Q: What does MACE-MPA-0 (machine-learned potential) give for cubic VRu<sub>7</sub> [Fm-3m, no. 225]?
A: The longitudinal acoustic velocity (polycrystalline average) is 6.820 km s⁻¹, the transverse sound velocity v<sub>t</sub> of the polycrystalline aggregate is 3.870 km s⁻¹ and the θ<sub>D</sub>^el is 531.7 K.

Task: estimate the rSCAN result for CoPt3 [P4/mmm].
Answer: longitudinal acoustic velocity (polycrystalline average) 4.482 km s⁻¹, transverse sound velocity v<sub>t</sub> of the polycrystalline aggregate 2.248 km s⁻¹ and θ<sub>D</sub>^el 309.0 K